Computed values

- zinc-blende ZnSe (110) surface (F-43m, #216), film 18.3 angstroms in thickness: LDA (remark: doubtful: it includes the strain energy of another functional's geometry) surface energy γ 0.51 J m-2 [lab value: surface energy 0.6 J/m² ((110) face, fracture energy, fracture experiments)]
- CoCu (11-20) surface (P-6m2, #187), film 7.4 angstroms in thickness: WC (remark: doubtful: it includes the strain energy of another functional's geometry) surface energy γ 2.60 J m-2